Calculated properties

Formula & Symmetry & Case & Functional & Result & experiment \\
\hline
Y2S3 & R-3c & no spin & r2SCAN+rVV10 & theoretical energy gap 2.82 eV & Y2S3 (monoclinic, P21/m): band gap = 2.58 eV \\
Ti$_2$Mn$_3$Al & P6$_3$/mmc & (21$\bar{3}$0) facet, non-spin-polarized & DFT-PBEsol & surface energy σ 2.98 J/m2 & - \\
HfMoO$_4$ & P$\bar{1}$ & - & r2SCAN+U & ρ$_{calc}$ 8.79 g/cm3; energy relative to the most stable decomposition products 30 meV atom⁻¹ & - \\
Cu$_2$SiO$_4$ & I4$_1$/a & - & DFT-r2SCAN & largest atomic magnetic moment 0.65 Bohr magnetons; net magnetization 0.00 T; energy gain of the FM state over the most stable alternative spin configuration -28 meV per magnetic atom & - \\
Ag11Mg11Fe3AlO3F39 & P3 & - & DFT-r2SCAN & energy lowering from the trial's own spin structure to the most stable one found, whether collinear or non-collinear 0.0 meV per magnetic atom; energy gain of noncollinear order at fixed geometry 0.0 meV per magnetic atom; energy lowering from the most stable collinear to a non-collinear spin structure 0.0 meV per magnetic atom; E(lowest coplanar or collinear) − E(noncoplanar) 0.0 meV per magnetic atom; stabilization energy of the lowest collinear or noncollinear state relative to the ferromagnet 192 meV per magnetic atom; magnetisation μ₀M with spins free to rotate 0.07 T & - \\
TiRuO$_4$ & Cc & - & r2SCAN+U & largest atomic magnetic moment 0.98 Bohr magnetons; net magnetization 0.00 T & - \\
Be5B12 & R3m & (10-10) surface & DFT-r2SCAN & surface energy σ 1.70 J/m2 & - \\
Ta$_4$Mo$_2$C$_5$ & R$\bar{3}$m & (01$\bar{1}$8) facet & DFT-r2SCAN & surface energy σ 2.11 J/m2 & - \\